First-principles data

[r2SCAN, with a core hole] Mo4Nb4Sr3Na2K3O24 (C2, monoclinic), element: Nb: mean Nb 3d5/2 core-level binding energy from core-hole calculations = 205.50 eV, maximum Nb 3d5/2 BE difference between sites = 0.02 eV
[r2SCAN, with a core hole] Fe5Nb2Zr (R3m, rhombohedral), element: Nb: mean Nb 3d5/2 core-level binding energy from core-hole calculations = 202.88 eV, maximum Nb 3d5/2 BE difference between sites = 0.61 eV